Simulation summary

When an O atom (bonded to 2 In and 2 Ga; to 1 In and 2 Ga without the defect; 2.43 Å from the defect) at interstitial H (charge -1; as H on metal; nearest metals Ga at 1.6 Å, Ga at 2.3 Å, Ga at 2.4 Å, Ga at 2.8 Å and Ga at 3.0 Å) in amorphous ternary oxide containing indium and gallium in a mole ratio of 1 to 5 is calculated with HSE06 on r2SCAN geometries (remark: such values missed their lab check; a learned potential made the glass; usually not the lowest form at this charge; the sign means little, as η is near 1), the NQCC C_Q for ¹⁷O is -2.09 MHz. We ran r2SCAN on an O atom (bonded to 1 In, 1 Ga and 1 Zn; 2.64 Å from the defect) at an O vacancy holding two H (charge 0; as two H on metals; the missing O was bonded to 1 In, 1 Ga and 2 Zn; nearest metals Zn at 1.9 Å, Zn at 2.0 Å, In at 2.2 Å, Ga at 2.3 Å and Ga at 3.6 Å) in amorphous In-Ga-Zn-O (In:Ga:Zn = 1:4:1) (remark: such values missed their lab check; a learned potential made the glass; includes a lasting rearrangement of the glass) and found that its NQCC C_Q for ¹⁷O is 4.00 MHz and its η_Q is 0.33. When an O atom (bonded to 3 Ga; 3.64 Å from the defect) at interstitial H (charge +1; as a hydroxyl; nearest metals Ga at 2.3 Å, Zn at 2.5 Å, Zn at 2.5 Å, Ga at 2.9 Å and Ga at 3.1 Å) in amorphous Ga-Zn oxide (Ga:Zn = 2:1) is calculated with HSE06 on r2SCAN geometries (remark: such values missed their lab check; a learned potential made the glass), the NQCC C_Q for ¹⁷O is -4.56 MHz. We ran HSE06 on r2SCAN geometries on an O atom (bonded to 4 Zn; 3.53 Å from the defect) at interstitial H (charge -1; as a hydroxyl; nearest metals Zn at 2.3 Å, Zn at 2.5 Å, Zn at 2.5 Å, Zn at 2.6 Å and Ga at 2.9 Å) in amorphous In-Ga-Zn-O (In:Ga:Zn = 1:1:4) (remark: such values missed their lab check; a learned potential made the glass; it may ionize in a larger cell; metals trap two of the electrons, and in HSE06 such forms are almost never as stable as charge +1; includes a lasting rearrangement of the glass; the sign means little, as η is near 1) and found that its NQCC C_Q for ¹⁷O is 1.93 MHz. We ran r2SCAN on an O atom (bonded to 2 In and 1 Ga; 2.93 Å from the defect) at interstitial H (charge -1; as a hydroxyl; nearest metals In at 2.4 Å, Zn at 2.4 Å, In at 2.5 Å, Ga at 2.6 Å and In at 3.1 Å) in amorphous In-Ga-Zn-O (In:Ga:Zn = 3:2:1) (remark: such values missed their lab check; a learned potential made the glass; metals trap two of the electrons, and in HSE06 such forms are almost never as stable as charge +1) and found that its NQCC C_Q for ¹⁷O is 4.91 MHz and its η_Q is 0.54. We ran HSE06 on r2SCAN geometries on an O atom (bonded to 1 Ga and 2 Zn; to 1 In, 1 Ga and 2 Zn without the defect; 2.88 Å from the defect) at an O vacancy (charge 0; the missing O was bonded to 1 In, 1 Ga and 2 Zn; nearest metals In at 1.5 Å, Zn at 1.8 Å, Ga at 2.0 Å, Zn at 2.5 Å and Ga at 3.6 Å) in amorphous In-Ga-Zn-O (In:Ga:Zn = 1:3:2) (remark: such values missed their lab check; a learned potential made the glass; the sign means little, as η is near 1) and found that its NQCC C_Q for ¹⁷O is -3.01 MHz. When an O atom (bonded to 1 In and 2 Ga at 1.85 to 2.11 Å) in amorphous In-Ga-Zn-O (In:Ga:Zn = 1:2:1) (defect-free, quenched sample 7) is calculated with r2SCAN (remark: such values missed their lab check; a learned potential made the glass), the NQCC C_Q for ¹⁷O is 4.78 MHz and the η_Q is 0.75. When an O atom (bonded to 2 In and 2 Ga at 1.90 to 2.22 Å) in amorphous ternary oxide containing indium and gallium in a mole ratio of 2 to 1 (defect-free, quenched sample 8) is calculated with r2SCAN (remark: such values missed their lab check; a learned potential made the glass), the NQCC C_Q for ¹⁷O is 2.50 MHz and the η_Q is 0.83. We ran HSE06 on r2SCAN geometries on an O atom (bonded to 1 In and 2 Zn; 3.78 Å from the defect) at an O vacancy with one H 3.5 Å away (charge -1; as H on metal; the missing O was bonded to 2 In and 1 Zn; the metals nearest to the vacant site are In at 1.6 Å, Zn at 1.7 Å, Zn at 1.8 Å, In at 3.6 Å and Zn at 4.0 Å) in amorphous In-Ga-Zn-O (In:Ga:Zn = 2:1:2) (remark: such values missed their lab check; a learned potential made the glass; metals trap two of the electrons, and in HSE06 such forms are almost never as stable as charge +1) and found that its NQCC C_Q for ¹⁷O is 5.08 MHz. We ran HSE06 on r2SCAN geometries on an O atom (neighbours Zn at 1.93 Å (which has 4 O), Zn at 1.95 Å (4 O), Zn at 2.17 Å (4 O), In at 2.20 Å (5 O); 2.61 Å from the defect) at an O vacancy (charge +2; the missing O was bonded to 1 In and 3 Zn; nearest metals In at 1.9 Å, Zn at 2.2 Å, Zn at 2.6 Å, Zn at 3.0 Å and Zn at 3.3 Å) in amorphous ternary oxide containing indium and zinc in a mole ratio of 1 to 1 (remark: such values missed their lab check; a learned potential made the glass; includes a lasting rearrangement of the glass) and found that its NQCC C_Q for ¹⁷O is -3.75 MHz and its η_Q is 0.45. We ran r2SCAN on an O atom (bonded to 2 In, 1 Ga and 1 Zn at 1.96 to 2.47 Å) in a-InGaZnO4 obtained at a quenching rate of 3 K ps⁻¹ (defect-free, quenched sample 6) (remark: such values missed their lab check; a learned potential made the glass) and found that its NQCC C_Q for ¹⁷O is 5.61 MHz and its η_Q is 0.50. We ran LAK on r2SCAN geometries on an O atom (bonded to 3 In and 1 Zn; 3.47 Å from the defect) at interstitial H (charge +1; as a hydroxyl; nearest metals Ga at 2.4 Å, Zn at 2.4 Å, Zn at 2.7 Å, In at 3.0 Å and In at 3.2 Å) in amorphous In-Ga-Zn oxide (In:Ga:Zn = 3:1:1) (remark: such values missed their lab check; a learned potential made the glass) and found that its NQCC C_Q for ¹⁷O is -2.06 MHz. When an O atom (bonded to 1 In, 1 Ga and 2 Zn; 3.08 Å from the defect) at an O vacancy with one H 3.7 Å away (charge -1; as H on metal; the missing O was bonded to 4 In; the metals nearest to the vacant site are Ga at 1.7 Å, In at 1.7 Å, In at 1.8 Å, In at 3.2 Å and Zn at 3.6 Å) in amorphous In-Ga-Zn-O (In:Ga:Zn = 4:1:1) is calculated with HSE06 on r2SCAN geometries (remark: such values missed their lab check; a learned potential made the glass; it may ionize in a larger cell; metals trap two of the electrons, and in HSE06 such forms are almost never as stable as charge +1), the NQCC C_Q for ¹⁷O is 2.98 MHz. When an O atom (neighbours Ga at 1.82 Å (which has 5 O), Ga at 1.86 Å (5 O), In at 2.07 Å (5 O); 3.01 Å from the defect) at an O vacancy (charge 0; the missing O was bonded to 1 In and 2 Ga; nearest metals Ga at 1.6 Å, Ga at 1.6 Å, In at 2.3 Å, Ga at 3.5 Å and Ga at 3.8 Å) in amorphous In-Ga-Zn oxide (In:Ga:Zn = 2:3:1) is calculated with LAK on r2SCAN geometries (remark: such values missed their lab check; a learned potential made the glass; the sign means little, as η is near 1), the NQCC C_Q for ¹⁷O is 4.23 MHz and the η_Q is 0.94. We ran LAK on r2SCAN geometries on an O atom (neighbours Ga at 1.85 Å (which has 4 O), Zn at 2.00 Å (3 O), In at 2.05 Å (5 O), Zn at 2.42 Å (6 O); 2.78 Å from the defect) at an O vacancy (charge 0; the missing O was bonded to 1 In and 2 Zn; nearest metals Zn at 1.7 Å, Zn at 1.8 Å, In at 1.8 Å, In at 3.2 Å and Ga at 3.5 Å) in amorphous In-Ga-Zn oxide (In:Ga:Zn = 3:1:2) (remark: such values missed their lab check; a learned potential made the glass) and found that its NQCC C_Q for ¹⁷O is 3.98 MHz and its η_Q is 0.75. We ran r2SCAN on an O atom (bonded to 3 In and 1 Zn; to 2 In and 2 Zn without the defect; 3.10 Å from the defect) at interstitial H (charge -1; as H on metal; nearest metals Zn at 1.7 Å, In at 1.9 Å, Zn at 2.9 Å, Zn at 3.4 Å and Ga at 3.5 Å) in amorphous In-Ga-Zn oxide (In:Ga:Zn = 2:1:3) (remark: such values missed their lab check; a learned potential made the glass; usually not the lowest form at this charge; includes a lasting rearrangement of the glass) and found that its NQCC C_Q for ¹⁷O is 2.13 MHz and its η_Q is 0.68. When an O atom (bonded to 3 In and 1 Zn; 3.94 Å from the defect) at interstitial H (charge -1; as a hydroxyl; nearest metals Zn at 2.1 Å, Zn at 2.4 Å, In at 2.7 Å, In at 2.8 Å and In at 2.9 Å) in amorphous ternary oxide containing indium and zinc in a mole ratio of 2 to 1 is calculated with HSE06 on r2SCAN geometries (remark: such values missed their lab check; a learned potential made the glass; it may ionize in a larger cell; metals trap two of the electrons, and in HSE06 such forms are almost never as stable as charge +1), the NQCC C_Q for ¹⁷O is -1.99 MHz. When an O atom (bonded to 2 Ga and 1 Zn; 2.61 Å from the defect) at an O vacancy holding one H (charge +1; as H on metal; the missing O was bonded to 2 Ga and 1 Zn; nearest metals Ga at 1.6 Å, Ga at 2.0 Å, Zn at 2.5 Å, Zn at 3.1 Å and Zn at 3.3 Å) in amorphous ternary oxide containing gallium and zinc in a mole ratio of 1 to 1 is calculated with HSE06 on r2SCAN geometries (remark: such values missed their lab check; a learned potential made the glass; the sign means little, as η is near 1), the NQCC C_Q for ¹⁷O is 5.04 MHz. When an O atom (bonded to 2 In and 1 Ga at 1.84 to 2.28 Å) in amorphous ternary oxide containing indium and gallium in a mole ratio of 1 to 2 (defect-free, quenched sample 6) is calculated with r2SCAN (remark: such values missed their lab check; a learned potential made the glass), the NQCC C_Q for ¹⁷O is 4.92 MHz and the η_Q is 0.41. We ran HSE06 on r2SCAN geometries on an O atom (bonded to 3 Ga and 1 Zn at 1.88 to 2.16 Å) in amorphous ternary oxide containing gallium and zinc in a mole ratio of 5 to 1 (defect-free, quenched sample 4) (remark: such values missed their lab check; a learned potential made the glass) and found that its NQCC C_Q for ¹⁷O is 2.45 MHz. When an O atom (bonded to 2 In and 2 Zn; 3.06 Å from the defect) at interstitial H (charge -1; as H on metal; nearest metals Zn at 1.6 Å, Zn at 1.9 Å, Ga at 2.5 Å, Zn at 2.6 Å and Ga at 3.0 Å) in amorphous In-Ga-Zn oxide (In:Ga:Zn = 1:1:2) is calculated with HSE06 on r2SCAN geometries (remark: such values missed their lab check; a learned potential made the glass; usually not the lowest form at this charge; the sign means little, as η is near 1), the NQCC C_Q for ¹⁷O is -3.36 MHz. When an O atom (bonded to 3 Ga; 2.69 Å from the defect) (the higher in coupling of 2 such) at an O vacancy holding one H (charge +1; as H on metal; the missing O was bonded to 3 Ga; nearest metals Ga at 2.0 Å, Ga at 2.0 Å, Ga at 2.2 Å, Ga at 3.1 Å and Ga at 3.3 Å) in amorphous Ga2O3 is calculated with r2SCAN (remark: such values missed their lab check; a learned potential made the glass), the NQCC C_Q for ¹⁷O is 6.26 MHz and the η_Q is 0.49. When an O atom (bonded to 4 Zn at 1.91 to 2.17 Å) in amorphous Ga-Zn oxide (Ga:Zn = 1:2) (defect-free, quenched sample 3) is calculated with r2SCAN (remark: such values missed their lab check; a learned potential made the glass), the NQCC C_Q for ¹⁷O is 1.40 MHz and the η_Q is 0.69. We ran HSE06 on r2SCAN geometries on an O atom (bonded to 3 In and 1 Ga; 3.18 Å from the defect) at an O vacancy holding two H (charge 0; as two H on metals; the missing O was bonded to 2 In and 2 Ga; nearest metals Ga at 2.2 Å, Ga at 2.2 Å, In at 2.3 Å, In at 2.8 Å and In at 3.4 Å) in amorphous ternary oxide containing indium and gallium in a mole ratio of 1 to 1 (remark: such values missed their lab check; a learned potential made the glass) and found that its NQCC C_Q for ¹⁷O is 3.45 MHz. When an O atom (bonded to 2 In and 2 Zn; 1.56 Å from the defect) at an O vacancy (charge +2; the missing O was bonded to 2 In and 2 Zn; nearest metals Zn at 2.1 Å, Zn at 2.3 Å, In at 2.4 Å, In at 2.4 Å and Zn at 2.8 Å) in amorphous ternary oxide containing indium and zinc in a mole ratio of 1 to 2 is calculated with LAK on r2SCAN geometries (remark: such values missed their lab check; a learned potential made the glass; includes a lasting rearrangement of the glass), the NQCC C_Q for ¹⁷O is 1.45 MHz. We ran LAK on r2SCAN geometries on an O atom (bonded to 2 Ga and 1 Zn; 2.97 Å from the defect) at an O vacancy with one H 3.7 Å away (charge -1; as H on metal; the missing O was bonded to 1 Ga and 3 Zn; the metals nearest to the vacant site are Ga at 1.3 Å, Ga at 1.7 Å, Zn at 2.3 Å, Zn at 3.3 Å and Zn at 3.4 Å) in amorphous In-Ga-Zn-O (In:Ga:Zn = 1:3:6) (remark: such values missed their lab check; a learned potential made the glass; metals trap two of the electrons, and in HSE06 such forms are almost never as stable as charge +1) and found that its NQCC C_Q for ¹⁷O is 4.36 MHz. We ran LAK on r2SCAN geometries on an O atom (bonded to 4 In; 2.35 Å from the defect) at interstitial H (charge -1; as a hydroxyl; nearest metals In at 2.4 Å, In at 2.5 Å, In at 2.7 Å, In at 2.9 Å and Ga at 3.2 Å) in amorphous In-Ga-Zn oxide (In:Ga:Zn = 10:1:1) (remark: such values missed their lab check; a learned potential made the glass; it may ionize in a larger cell; metals trap two of the electrons, and in HSE06 such forms are almost never as stable as charge +1; includes a lasting rearrangement of the glass) and found that its NQCC C_Q for ¹⁷O is 1.71 MHz. When an O atom (bonded to 4 In; 3.19 Å from the defect) at interstitial H (charge +1; as a hydroxyl; nearest metals In at 2.6 Å, In at 2.7 Å, In at 2.8 Å, In at 2.9 Å and In at 3.1 Å) in amorphous ternary oxide containing indium and zinc in a mole ratio of 5 to 1 is calculated with HSE06 on r2SCAN geometries (remark: such values missed their lab check; a learned potential made the glass), the NQCC C_Q for ¹⁷O is 2.38 MHz.